First-principles data

1. trigonal Pb3Sn2GeP6 in P31m: PBE+D3 (remark: doubtful: it includes the strain energy of another functional's geometry) mixing enthalpy with respect to P3m1 PbSnP2 and P3m1 PbGeP2 -3.488 meV/atom